{"formula": "titanium nitride (TiN)", "sg": "Fm-3m, no. 225", "case": "Hf impurity, Δμi ≤ 0 and vacancy E_f ≥ 0 as the only bounds on the rich limits, no limits from other compounds", "xc": "RPBE on r2SCAN geometries", "remark": "the same calculation in r2SCAN missed its lab check", "equilibrium activation energy of diffusion by Ti vacancies, from its most stable site (Ti-rich) [eV]": 6.00, "equilibrium activation energy of diffusion by Ti vacancies, from its most stable site (N-rich) [eV]": 4.24}
{"formula": "Ti2N", "sg": "P42/mnm", "case": "dissolved Rh, rich limits set by the pure elements or spontaneous vacancies, ignoring other compounds", "xc": "DFT-r2SCAN", "remark": "this method missed its lab check", "equilibrium activation energy of diffusion by Ti vacancies, from its most stable site (Ti-rich) [eV]": 5.62, "equilibrium activation energy of diffusion by Ti vacancies, from its most stable site (N-rich) [eV]": 3.42}
{"formula": "titanium diboride (TiB2)", "sg": "P6/mmm, no. 191", "case": "Nb impurity, Δμi ≤ 0 and vacancy E_f ≥ 0 as the only bounds on the rich limits, no limits from other compounds", "xc": "optB86b-vdW on r2SCAN geometries", "remark": "the same calculation in r2SCAN missed its lab check; may not be converged with the cell's size; this route is in doubt", "equilibrium activation energy of diffusion by Ti vacancies, from its most stable site (Ti-rich) [eV]": 12.22, "equilibrium activation energy of diffusion by Ti vacancies, from its most stable site (B-rich) [eV]": 8.93}
{"formula": "titanium disilicide (TiSi2)", "sg": "Cmcm, no. 63", "case": "Pt impurity, Δμi ≤ 0 and vacancy E_f ≥ 0 as the only bounds on the rich limits, no limits from other compounds", "xc": "optB86b-vdW on r2SCAN geometries", "remark": "the same calculation in r2SCAN missed its lab check", "equilibrium activation energy of diffusion by Ti vacancies, from its most stable site (Ti-rich) [eV]": 10.66, "equilibrium activation energy of diffusion by Si vacancies, from its most stable site (Ti-rich) [eV]": 1.44, "equilibrium activation energy of diffusion by Ti vacancies, from its most stable site (Si-rich) [eV]": 6.42, "equilibrium activation energy of diffusion by Si vacancies, from its most stable site (Si-rich) [eV]": 2.29}